{"compound": "hexagonal osmium (Os)", "space_group": "P6₃/mmc, #194", "system": "vanadium diffusing by the vacancy mechanism, substituting for Os, as a complex with a vacant Os site", "method": "PBEsol on r2SCAN geometries", "remark": "the same calculation in r2SCAN missed its lab check on differences between solutes", "Q with thermal equilibrium vacancies [eV]": 6.66, "Ea for diffusion at constant cv [eV]": 3.18}
{"compound": "hexagonal AlTi₂C", "space_group": "P6₃/mmc, #194", "system": "Rh diffusing by the vacancy mechanism, substituting for Al, as a complex with a vacant Al site", "method": "PBEsol on r2SCAN geometries", "remark": "the same calculation in r2SCAN missed its lab check; diffusion in real samples may be far faster", "diffusion activation energy at the equilibrium vacancy concentration, bulk Al reference [eV]": 3.66}
{"compound": "hexagonal hafnium diboride (HfB₂)", "space_group": "P6/mmm, #191", "system": "Ti diffusing by the vacancy mechanism, Hf sublattice, paired with V_Hf, rich limits at the elemental references or the onset of spontaneous vacancy formation, other compounds not considered", "method": "RPBE on r2SCAN geometries", "remark": "the same calculation in r2SCAN missed its lab check; may not be converged with the cell's size; diffusion in real samples may be far faster", "activation energy for diffusion including vacancy formation in the hafnium-rich limit [eV]": 10.35, "activation energy for diffusion including vacancy formation in the boron-rich limit [eV]": 7.42}
{"compound": "cubic AlOs", "space_group": "Pm3̄m, #221", "system": "Pt diffusing by the vacancy mechanism, Os sublattice, paired with V_Os, rich limits at the elemental references or the onset of spontaneous vacancy formation, other compounds not considered", "method": "optB86b-vdW on r2SCAN geometries", "remark": "the same calculation in r2SCAN missed its lab check; an upper bound; diffusion in real samples may be far faster", "activation energy for diffusion including vacancy formation in the osmium-rich limit [eV]": 4.17, "activation energy for diffusion including vacancy formation in the aluminum-rich limit [eV]": 3.44}
{"compound": "cubic zirconium nitride (ZrN)", "space_group": "Fm3̄m, #225", "system": "Os diffusing by the vacancy mechanism, N sublattice, paired with V_N, rich limits at the elemental references or the onset of spontaneous vacancy formation, other compounds not considered", "method": "RPBE on r2SCAN geometries", "remark": "the same calculation in r2SCAN missed its lab check; diffusion in real samples may be far faster", "activation energy for diffusion including vacancy formation in the zirconium-rich limit [eV]": 2.89, "activation energy for diffusion including vacancy formation in the nitrogen-rich limit [eV]": 4.86}
{"compound": "hexagonal molybdenum phosphide (MoP)", "space_group": "P6̄m2, #187", "system": "Ag diffusing by the vacancy mechanism, Mo sublattice, paired with V_Mo, rich limits at the elemental references or the onset of spontaneous vacancy formation, other compounds not considered", "method": "RPBE on r2SCAN geometries", "remark": "the same calculation in r2SCAN missed its lab check; a structure wasn't relaxed in its final electronic state; diffusion in real samples may be far faster", "activation energy for diffusion including vacancy formation in the molybdenum-rich limit [eV]": 5.57, "activation energy for diffusion including vacancy formation in the phosphorus-rich limit [eV]": 4.31}
{"compound": "cubic ruthenium aluminide (RuAl)", "space_group": "Pm3̄m, #221", "system": "Os diffusing by the vacancy mechanism, Ru sublattice, paired with V_Ru, rich limits at the elemental references or the onset of spontaneous vacancy formation, other compounds not considered", "method": "RPBE on r2SCAN geometries", "remark": "the same calculation in r2SCAN missed its lab check; diffusion in real samples may be far faster", "activation energy for diffusion including vacancy formation in the ruthenium-rich limit [eV]": 4.01, "activation energy for diffusion including vacancy formation in the aluminum-rich limit [eV]": 2.74}
{"compound": "hexagonal palladium silicide (Pd₂Si)", "space_group": "P6̄2m, #189", "system": "In diffusing by the vacancy mechanism, Pd sublattice, paired with V_Pd, rich limits at the elemental references or the onset of spontaneous vacancy formation, other compounds not considered", "method": "r2SCAN", "remark": "this method missed its lab check; diffusion in real samples may be far faster", "activation energy for diffusion including vacancy formation in the palladium-rich limit [eV]": 2.58, "activation energy for diffusion including vacancy formation in the silicon-rich limit [eV]": 1.54}
{"compound": "hexagonal molybdenum monocarbide (MoC)", "space_group": "P6̄m2, #187", "system": "Pt diffusing by the vacancy mechanism, C sublattice, paired with V_C, rich limits at the elemental references or the onset of spontaneous vacancy formation, other compounds not considered", "method": "optB86b-vdW on r2SCAN geometries", "remark": "the same calculation in r2SCAN missed its lab check; an upper bound; diffusion in real samples may be far faster", "activation energy for diffusion including vacancy formation in the molybdenum-rich limit [eV]": 3.78, "activation energy for diffusion including vacancy formation in the carbon-rich limit [eV]": 4.23}
{"compound": "hexagonal zirconium diboride (ZrB₂)", "space_group": "P6/mmm, #191", "system": "Mg diffusing by the vacancy mechanism, Zr sublattice, paired with V_Zr, rich limits at the elemental references or the onset of spontaneous vacancy formation, other compounds not considered", "method": "PBEsol on r2SCAN geometries", "remark": "the same calculation in r2SCAN missed its lab check; may not be converged with the cell's size; diffusion in real samples may be far faster", "activation energy for diffusion including vacancy formation in the zirconium-rich limit [eV]": 11.38, "activation energy for diffusion including vacancy formation in the boron-rich limit [eV]": 8.14}
{"compound": "cubic ruthenium monosilicide (RuSi)", "space_group": "Pm3̄m, #221", "system": "Sb diffusing by the vacancy mechanism, Sb on an Ru site next to an Ru vacancy, the lowest-energy complex having Sb shifted to Si's site, μ limits set by elemental references or spontaneous vacancies, other phases excluded", "method": "PBEsol on r2SCAN geometries", "remark": "the same calculation in r2SCAN missed its lab check; may not be converged with the cell's size; an upper bound; diffusion in real samples may be far faster", "activation energy for diffusion including vacancy formation in the ruthenium-rich limit [eV]": 4.20, "activation energy for diffusion including vacancy formation in the silicon-rich limit [eV]": 3.28}
{"compound": "tetragonal Ti₂CN", "space_group": "I4₁/amd, #141", "system": "La diffusing by the vacancy mechanism, alloy with ordered site occupancy, diffusing atom at a Ti lattice site, forming a pair with a missing Ti atom", "method": "r2SCAN", "remark": "this method missed its lab check; diffusion in real samples may be far faster", "diffusion activation energy at the equilibrium vacancy concentration, bulk Ti reference [eV]": 9.39}